{"formula": "ordered Sr0.5Ca0.5Ag2", "sg": "Cm, #8", "xc": "AM05", "mean density of states in a window of roughly ±0.4 eV centred on EF [states/eV per atom]": 0.390}
{"formula": "La-Nb-Ir compound LaNb2Ir2", "sg": "Fmmm, #69", "xc": "DFT-r2SCAN", "mean density of states in a window of roughly ±0.4 eV centred on EF [states/eV per atom]": 0.620, "maximum zone-centre phonon frequency ω_max of the modelled cell [cm-1]": 281.5}